Formula & System & Method & Remark & Quadrupole coupling C_Q of ²H [MHz] & Field-gradient asymmetry η \\
\hline
underdense amorphous InGaZnO4 of density 4.75 g/cm³ & H atom (of a hydroxyl; nearest O at 1.000 and 1.69 Å; its O has Ga at 1.93 Å (which has 4 O), In at 2.13 Å (5 O)) at interstitial H (charge -1; as a hydroxyl; nearest metals Ga at 2.4 Å, In at 2.5 Å, Zn at 2.7 Å, In at 2.9 Å and In at 3.0 Å) & r2SCAN & such values missed their lab check, which had only other elements; a learned potential made the glass; metals trap two of the electrons, and in HSE06 such forms are almost never as stable as charge +1 & 0.195 & 0.05 \\